When CoNi$_2$In [#123] is calculated with PET-OMat-S (machine-learned potential), the lowest optical phonon at the zone centre (negative if imaginary) is 137.3 cm⁻¹.